(112̄0) Zr₂TaSiC₄ surface [P3m1], film 8.5 angstroms in thickness / DFT (r2SCAN) / calculated band gap E_g: 0.0 eV
Pd4Cu3InSn [Cm] / DFT (r2SCAN) / E_form: -0.3 eV atom⁻¹
TaWO₄, (100)-oriented film, t_film ≈ 8 Å, surface ∥ parent {001}_tet / DFT-PBEsol / lattice parameter a: 4.957 Å / length of lattice vector b: 9.921 Å / average nearest-neighbor distance: 1.957 Å / thickness excluding van der Waals radii: 7.241 Å
YB2C2 [I4/mcm], (101) surface, 10.6 Å film / WC / DOS within ~0.2 eV of E_F: 0.187 states/eV per atom
AgGaSe₂O₈ [C2/m] / DFT-PBEsol (remark: doubtful: two programs disagree under PBEsol) / calculated band gap E_g: 0.8 eV
(101) Zr₃Mn₂Zn surface [P4/mmm], film 9.1 angstroms in thickness / DFT-PBEsol / work function φ: 3.6 eV
gamma-trititanium pentoxide, substitutional Hf on the Ti site (site 2 of 2), on 1 of 12 sublattice sites / GFN1-xTB (tight binding) / DOS within ~0.4 eV of E_F: 1.308 states/eV per atom
TiZnGa [P6̄m2] / PET-OMat-S (machine-learned potential) / modulus of rigidity (Hill average): 74.65 GPa / Young's modulus (Voigt–Reuss–Hill average): 182.2 GPa / elastic stiffness constant C11: 214.6 GPa / elastic stiffness constant C12: 72.55 GPa / elastic stiffness constant C13: 62.82 GPa / elastic stiffness constant C33: 161.8 GPa
Ni₃AgSn₂Bi [Cm] / PET-OMat-S (machine-learned potential) / frequency of the lowest Γ-point optical mode (negative values denote imaginary frequencies): 61.46 cm^-1
Mg3Sc2Ru [P4/mmm], Li substituting for Mg (next to 12 Mg), 1 in 27 / HSE12s / DOS within ~0.4 eV of E_F: 0.354 states/eV per atom
WMo2CrC4 [Pmm2] / PBEsol+DMFT / max. long-lived d moment (PM state): 0.032 Bohr magnetons / maximum equal-time d-shell moment: 1.849 Bohr magnetons / m*/m_band: 1.085
(010) CaIrO₄ surface [P2₁/c], film 10.3 angstroms in thickness / DFT (r2SCAN) (remark: doubtful) / total magnetic moment per atom: 0.3 μB per atom
CaCoNiGe2 [I-4m2], (100) surface, 4.0 Å film / PBEsol+DMFT / max. long-lived d moment (PM state): 0.597 Bohr magnetons / maximum equal-time d-shell moment: 1.479 Bohr magnetons / m*/m_band: 1.605
Hg7Se3Te4 [Cm], Ga substituting for Hg (site 6 of 7), 1 in 21 / PET-MAD-S 1.6+D3(BJ) (machine-learned potential) / substitutional energy: -0.6 eV
Ga₃Al₄As₇ [Cm], neutral Al vacancy (site 1 of 4), 28-atom simulation cell, with respect to the elemental phases / r²SCAN+D3(BJ)-ATM (remark: doubtful: it includes the strain energy of another functional's geometry) / formation enthalpy: 4.5 eV
CaSc₂Zn₉ [C2/m], neutral Zn on the Sc site, 36 atoms/cell / DFT (LDA) / DOS within ~0.4 eV of E_F: 0.507 states/eV per atom
Au6Sn2BiSb3 [Amm2] / hybrid DFT (HSE06) / E_form: 0.0 eV atom⁻¹
(101) LaCu₂P₂ surface [I4/mmm], film 11.0 angstroms in thickness / EV93 / work function φ: 4.4 eV
W4MoS6Te4 [Cm], sheet, 1 layer / DFT (LDA) (remark: doubtful) / electron affinity: 3.7 eV
(101̄1) Rh₂ZnSn₄ surface [R3̄m], film 3.7 angstroms in thickness / HSE12s (remark: doubtful: it includes the strain energy of another functional's geometry) / surface energy: 0.9 J/m^2
(010) ordered Cd₀.₈Zn₀.₂Se₀.₂Te₀.₈ surface [Cm], film 4.5 angstroms in thickness / DFT-PBEsol / electron affinity: 3.4 eV
LaScGa₂ [P4/mmm] / PET-MAD-S 1.6 (machine-learned potential) / elastic stiffness constant C11: 52.26 GPa / elastic stiffness constant C12: 69.09 GPa / elastic stiffness constant C13: 51.40 GPa / elastic stiffness constant C33: 101.1 GPa / elastic stiffness constant C44: 34.95 GPa
Mn₂Ni₁₂AlCd [I4/mmm] / DFT (r2SCAN) / crystal density: 8.611 g/cm³ / average nearest-neighbor distance: 2.484 Å / lattice parameter a: 7.160 Å / cell length c: 7.175 Å / mean interatomic distance between cadmium and its 12 nearest neighbouring atoms: 2.585 Å / mean interatomic distance between aluminum and its 12 nearest neighbouring atoms: 2.510 Å
ordered Nb₀.₆Ta₀.₄N [Cm] / MACE-MPA-0 (machine-learned potential) / elastic Debye temperature θ_D: 600.9 K